We ran MACE-MPA-0 (machine-learned potential) on In3Al4P4Bi3 (R3m, No. 160) and found that its formation energy per atom is -0.2 eV per atom.